## As2S3 in P-1
HSE06+D3 results
distance from S to its farthest first-shell neighbor: 2.264 Å

## WNi2Si2 in I4/mmm, on the lattice of NbNi2Si2
SCAN results
theoretical band-gap energy: 0.00 eV

## Ti3Fe4Ga in P4/mmm
PET-OMat-S (machine-learned potential) results
average volume per atom: 12.7 Å3/atom

## Cu<sub>3</sub>AgHf<sub>2</sub>S<sub>4</sub>Se<sub>2</sub> in No. 1
DFT (r2SCAN) results
E<sub>f</sub>: -0.84 eV per atom

## ZnGeSe in No. 156, with the lattice vectors of HgGeSe
rev-vdW-DF2 results
reflectivity R(λ = 589 nm): 54.89 %
refractive index at a wavelength of 589 nm: 4.673
extinction coefficient κ (λ = 589 nm): 3.042
refractive index at a wavelength of 193 nm: 0.503
extinction coefficient κ (λ = 193 nm): 1.671

## PbLaAlS<sub>4</sub> in No. 11
PET-MAD-S 1.6 (machine-learned potential) results
average volume per atom: 24.6 Å3/atom

## BaLa<sub>2</sub>Hg<sub>4</sub> in No. 71
SevenNet-l3i5 (machine-learned potential) results
compression modulus: 38 GPa

## PbCO3 in R32, on the lattice of BaCO3
RS-DDH results
theoretical band-gap energy: 5.02 eV
observed: unstrained PbCO3 (Pnma): band gap = 4.4 eV